{"formula": "freestanding HfO2 membrane with (111) faces and 5 cation layers, derived from the monoclinic P21/c polymorph", "case": "with 5 adsorbed H2O per face in a 49 Å² surface unit cell", "xc": "r²SCAN+rVV10", "remark": "not checked against measurements", "cation interlayer relaxation Δd_1,2 vs. bulk (counted from the surface inward, top and bottom averaged) [%]": 0.1, "cation interlayer relaxation Δd_2,3 vs. bulk (counted from the surface inward, top and bottom averaged) [%]": 0.1}
{"formula": "a free-standing (111) film of 5 cation layers cut from polar orthorhombic (Pca21) Hf0.5Zr0.5O2", "case": "polar axis c, Hf and Zr in alternate planes, with 1 × (O replaced by 2 F) on each face per 45 Å² cell", "xc": "r²SCAN+rVV10", "remark": "not checked against measurements", "percent change in the distance between cation planes 1 and 2 with respect to the bulk (counting from the positively polarized surface) [%]": -1.1, "percent change in the distance between cation planes 2 and 3 with respect to the bulk (counting from the positively polarized surface) [%]": 1.0, "percent change in the distance between cation planes 3 and 4 with respect to the bulk (counting from the positively polarized surface) [%]": 1.0, "percent change in the distance between cation planes 4 and 5 with respect to the bulk (counting from the positively polarized surface) [%]": 1.2}
{"formula": "freestanding ZrO2 membrane with (-111) faces and 3 cation layers, derived from the monoclinic P21/c polymorph", "case": "before adsorption", "xc": "r²SCAN+rVV10", "remark": "this method missed its lab check", "cation interlayer relaxation Δd_1,2 vs. bulk (counted from the surface inward, top and bottom averaged) [%]": 0.6}